Computed values

r2SCAN + SOC run on trigonal Sr4Rh2TiO9 (space group P321) finished: valence-band spin splitting = 0.00 meV, CB spin splitting = 0.00 meV
r2SCAN + SOC run on monoclinic Ba2PaAs3 (space group C2/m) finished: valence-band spin splitting = 0.00 meV, linear spin-splitting coefficient for holes = 0.00 eV Å, CB spin splitting = 0.00 meV, CB spin-splitting coefficient α = 0.00 eV Å
r2SCAN + SOC run on triclinic C8H6O2N2S4 (space group P-1) finished: valence-band spin splitting = 0.00 meV, linear spin-splitting coefficient for holes = 0.00 eV Å, CB spin splitting = 0.00 meV, CB spin-splitting coefficient α = 0.00 eV Å
r2SCAN + SOC run on orthorhombic BaIn2Sb4 (space group Pnma) finished: valence-band spin splitting = 0.00 meV, linear spin-splitting coefficient for holes = 0.00 eV Å, CB spin splitting = 0.00 meV, CB spin-splitting coefficient α = 0.00 eV Å
r2SCAN + SOC run on FrY3F10 (space group Fm-3m) finished: valence-band spin splitting = 0.00 meV, linear spin-splitting coefficient for holes = 0.00 eV Å, CB spin splitting = 0.00 meV, CB spin-splitting coefficient α = 0.00 eV Å
r2SCAN + SOC run on tetragonal BaPbZn2F8 (space group I-4) finished: valence-band spin splitting = 11 meV, CB spin splitting = 0.00 meV, CB spin-splitting coefficient α = 0.07 eV Å
r2SCAN + SOC run on rhombohedral Na2CdSnCl6 (space group R3) finished: valence-band spin splitting = 0.00 meV, CB spin splitting = 0.00 meV, CB spin-splitting coefficient α = 0.10 eV Å
r2SCAN + SOC run on trigonal FrLa(SeO4)2 (space group P-3) finished: valence-band spin splitting = 0.00 meV, linear spin-splitting coefficient for holes = 0.00 eV Å, CB spin splitting = 0.00 meV, CB spin-splitting coefficient α = 0.00 eV Å
r2SCAN + SOC run on monoclinic Tl2SnCl2F4 (space group C2/m) finished: valence-band spin splitting = 0.00 meV, linear spin-splitting coefficient for holes = 0.00 eV Å, CB spin splitting = 0.00 meV, CB spin-splitting coefficient α = 0.00 eV Å
r2SCAN + SOC run on triclinic C28H12F4I2N2 (space group P-1) finished: valence-band spin splitting = 0.00 meV, linear spin-splitting coefficient for holes = 0.00 eV Å, CB spin splitting = 0.00 meV, CB spin-splitting coefficient α = 0.00 eV Å
r2SCAN + SOC run on C11H9F2N3O (space group P-1) finished: valence-band spin splitting = 0.00 meV, linear spin-splitting coefficient for holes = 0.00 eV Å, CB spin splitting = 0.00 meV, CB spin-splitting coefficient α = 0.00 eV Å
r2SCAN + SOC run on Cu3TeS3F (space group R3m) finished: valence-band spin splitting = 0.00 meV, linear spin-splitting coefficient for holes = 0.11 eV Å, CB spin splitting = 4 meV, CB spin-splitting coefficient α = 0.34 eV Å